Computed values

formula; case; method; ⁶⁹Ga quadrupole coupling constant [MHz]; atomic spin population (Voronoi partitioning) [electrons]
gallium nitride (GaN); K-on-Ga substitution (K_Ga), charge -1, spin 1/2, about Cs symmetry, nucleus: Ga with 4 N at 1.93 to 1.96 Å, 1.96 Å from the atom with the most spin; PBEsol on HSE06 geometries; 16.0; -0.001
monoclinic Ga₂O₃; Fe–N defect pair (Fe_Ga–N_O), charge +1, spin 5/2, on the Ga site with 6 O at a mean 2.00 Å and the O site with 3 Ga at a mean 1.87 Å, about Cs symmetry, nucleus: Ga with 6 O at 1.93 to 2.07 Å, 3.07 Å from the atom with the most spin, mean of 2 alike; DD-PBE0 on HSE06 geometries; 10.4; 0.003